Calculated properties

With r2SCAN+rVV10, we obtain for an N atom (bonded to 2 H and C, and to Ga of the surface) of intact adsorbed aniline on bare In0.5Ga0.5As(110) surface (coverage 0.69 × 10¹⁴ cm⁻²) (remark: the alloy is an ordered stand-in) a smallest bond length d(N–H) of 1.02 angstrom, a largest bond length d(N–H) of 1.03 angstrom, a N–C bond length of 1.43 angstrom, a distance from adsorbate N to the bonded surface Ga atom of 2.21 angstrom and a perpendicular height above the outermost heavy atom of the adsorbate-free substrate of 1.1 angstrom.
Calculations on an N atom (in C2H8N, which has no bond to the surface; bonded to 2 H and 2 C; donating 2 H bonds to S) of reacted HNMe2 (turned into C2H8N (with H from the slab, with no bond to the surface)) on zinc-blende ZnS(110) at 1 ML H2S (one per top Zn), a third of it split into SH and H (coverage 0.82 × 10¹⁴ cm⁻²) with r2SCAN+rVV10 (remark: the surface is metastable, as it has a lower form; other products may be lower) yield a smallest bond length d(N–H) of 1.02 angstrom, a largest bond length d(N–H) of 1.08 angstrom, a N–C bond length of 1.48 angstrom, a d_min(H···S) as H-bond donor of 1.99 angstrom and a perpendicular height above the outermost heavy atom of the adsorbate-free substrate of 1.0 angstrom.
Calculations on an N atom (bonded to 3 H, and to Al of the surface) of intact adsorbed NH3 on bare a-Al2O3 surface (coverage 0.90 × 10¹⁴ cm⁻²) with r2SCAN+rVV10 (remark: one small patch, and a learned potential made the glass) yield a smallest bond length d(N–H) of 1.01 angstrom, a largest bond length d(N–H) of 1.02 angstrom, a distance from adsorbate N to the bonded surface Al atom of 2.00 angstrom and a perpendicular height above the outermost heavy atom of the adsorbate-free substrate of 1.5 angstrom.